Calculated properties

| compound | space group | system | theory | remark | result |
|---|---|---|---|---|---|
| Ga1 N1 | P6$_3$mc, No. 186 | boron on the gallium site at the (10$\bar{1}$0) inversion domain boundary (IDB*), charge 0 | r2SCAN | - | QTAIM charge of B in the site adjacent to the fault plane 2.20 e; shortest interatomic distance from B at the site adjacent to the fault plane (closest site) 1.647 Å; Bader charge on B in the bulk-like region far from the fault 2.19 e; shortest bond length of B in the bulk-like region away from the fault 1.654 Å; relaxation volume far from the fault -13.2 Å³ |
| cubic BN | - | Vac$_\text{B}$, charge -3, atom: B with 4 N at 1.46 to 1.62 Å, 2.5 Å from the defect | r2SCAN | - | ground-state partial charge on boron from Bader analysis 2.20 e; Δq$_{Bader}$(B) relative to the pristine bulk 0.01 e |
| N1 Ti1 | Fm$\bar{3}$m, No. 225 | B bound to the N vacancy, B next to 6 Ti | r2SCAN | - | QTAIM atomic charge q(B) -1.72 e; V$_{Bader}$(B) 12.1 Å³ |
| 4H-SiC | P63mc | B on C's site, 4H polytype, charge -1, on the C site with 4 Si at 1.89 Å, atom: B with 4 Si at 1.91 Å, part of the defect | r2SCAN | - | ground-state partial charge on boron from Bader analysis -2.62 e |
| Mo | Im$\bar{3}$m, No. 229 | B interstitial at the (112) coherent twin boundary | r2SCAN | - | Bader charge of B at the lowest-energy site in the fault -1.11 e; distance between boron and its closest atom at the energetically most favorable site in the fault 2.089 Å; Bader charge on B in the bulk-like region far from the fault -1.11 e; shortest bond length of B in the bulk-like region away from the fault 1.991 Å; relaxation volume far from the fault 9.8 Å³ |
| p(2×2)-O/Ir(111) (0.25 ML, fcc hollow) | - | B atom (in B2H4; bonded to 4 H and B) of reacted B2H6 (split into B2H4 (on Ir and O) and 2 × H (on Ir)), coverage 0.98 per nm² | r2SCAN on r2SCAN+rVV10 geometries | other products may be lower | initial-state Bader charge of B (no core hole) 1.77 e; final-state partial charge on B from Bader analysis, including the charge of the core hole -0.22 e; change in adsorbate Bader electron population from the ground state to the core-hole state (overestimates electron transfer) 0.56 |
| Ru | P63/mmc | interstitial B, most stable site, B next to 6 Ru | r2SCAN | - | QTAIM atomic charge q(B) -0.05 e; V$_{Bader}$(B) 5.6 Å³ |
| Ti2AlC | P63/mmc | interstitial B, most stable site, B next to 3 Al | r2SCAN | - | QTAIM atomic charge q(B) -2.58 e; V$_{Bader}$(B) 20.7 Å³ |
| In1 Sb1 | F$\bar{4}$3m, No. 216 | substitutional B on the In site at the (111) intrinsic stacking fault, charge 0 | r2SCAN (VASP) | - | QTAIM charge of B in the site adjacent to the fault plane -0.3 e; closest boron–antimony contact at the position nearest the plane of the fault 2.382 Å; distance of the B atom from its nominal position when occupying the site nearest the fault plane 0.03 Å; Bader charge on B in the bulk-like region far from the fault -0.3 e; d$_{min}$(B–Sb) far from the fault 2.390 Å; B off-site displacement (far from the fault plane) 0.00 Å |
| alpha-quartz SiO$_2$ | P3$_2$21, No. 154 | B$_\text{i}$, charge +1, atom: B with 3 O at 1.31 to 1.52 Å, part of the defect | r2SCAN | the vacancy's electrons may be shared out unevenly | ground-state partial charge on boron from Bader analysis 2.37 e |
| bare (111)-oriented copper surface | - | B atom (bonded to 3 H, and to 3 Cu of the surface) of intact adsorbed BH3, coverage 1.14 per nm² | r2SCAN on r2SCAN+rVV10 geometries | - | initial-state Bader charge of B (no core hole) 1.28 e; final-state partial charge on B from Bader analysis, including the charge of the core hole -0.43 e; change in adsorbate Bader electron population from the ground state to the core-hole state (overestimates electron transfer) 0.97 |
| bare (111)-oriented rhodium surface | - | B atom (bonded to 3 C, and to 3 Rh of the surface) of intact adsorbed BMe3, coverage 1.01 per nm² | r2SCAN on r2SCAN+rVV10 geometries | - | initial-state Bader charge of B (no core hole) 1.78 e; final-state partial charge on B from Bader analysis, including the charge of the core hole 0.01 e; change in adsorbate Bader electron population from the ground state to the core-hole state (overestimates electron transfer) 0.90 |
| Rh1 Si1 | Pnma, No. 62 | B$_\text{i}$ diffusion, at the highest saddle for diffusion along [100], B next to 2 Rh and 2 Si | r2SCAN | - | QTAIM atomic charge q(B) -0.27 e; V$_{Bader}$(B) 8.0 Å³ |
| diamond-cubic Ge | Fd-3m | B on Ge's site next to Sn on Ge's site, at the measured lattice, charge -1, atom: B with 3 Ge at 2.12 Å and 1 Sn at 2.30 Å, part of the defect | r2SCAN | - | ground-state partial charge on boron from Bader analysis -0.39 e |
| Al1 N1 | P6$_3$mc, No. 186 | (10$\bar{1}$0) cleavage through a layer of substitutional B on Al sites, wurtzite structure, 1.62 B per nm² or 1 per 4 primitive cells of the plane, neutral cell, cut between atomic planes 1.79 Å apart, with Al and N outermost on both sides, with B on the relaxed surface after cleaving | r2SCAN | - | QTAIM atomic charge q(B) 2.23 e; shortest B-N interatomic distance 1.404 Å; height of boron relative to the outermost substrate atom -0.52 Å |
| InN | P63mc | B on In's site at the I2 stacking fault on (0001), charge 0 | r2SCAN | - | QTAIM charge of B in the site adjacent to the fault plane 2.15 e; shortest interatomic distance from B at the site adjacent to the fault plane (closest site) 1.673 Å; Bader charge on B in the bulk-like region far from the fault 2.22 e; shortest bond length of B in the bulk-like region away from the fault 1.546 Å; relaxation volume far from the fault -18.7 Å³ |